Calculated properties

HSE06 predicts that orthorhombic C4 Mo3 Nb1 in No. 42 has a formation energy of -0.19 eV/atom.

r²SCANh predicts that trigonal bismuth oxyfluoride in No. 156 has a computed smallest direct gap of 3.561 eV and a median energy of the optical transitions of 7.170 eV. In the lab, BiOF (matlockite (PbFCl) type, P4/nmm) shows a band gap of 3.6 eV.